Simulation summary

Calculations on Se vacancy in SbAsSe3 (space group Pnma) (site 4c at 0.5 0.25 0.12) with r2SCAN+rVV10 with HSE06 band edges yield a transition level above valence band (+2/-2) of 0.66 eV and a transition level below conduction band (+2/-2) of 0.27 eV.

Calculations on O_F in zinc tin fluoride ZnSnF6 (space group R-3, No. 148) with r2SCAN with HSE06 band edges yield a unpaired electrons (charge +1) of 2, a unpaired electrons (charge 0) of 1 and a unpaired electrons (charge -1) of 0.00.

With DFT-HSE06, we obtain for F on O's site next to W on Hf's site in HfZrO4 (space group Pc) (an ordered alloy) a transition level above valence band (0/-1) of 4.74 eV and a transition level below conduction band (0/-1) of 0.84 eV.

Calculations on N_Se in Ag2CdSnSe3S (space group Cm, No. 8) (4b site (0.12, 0.24, 0.74), under growth conditions most favorable to the defect) with r2SCAN+rVV10 with HSE06 band edges (remark: further charges may be stable) yield a formation energy with Fermi level at valence band top (charge +1) of 4.33 eV and a formation energy with Fermi level at valence band top (charge -1) of 4.11 eV.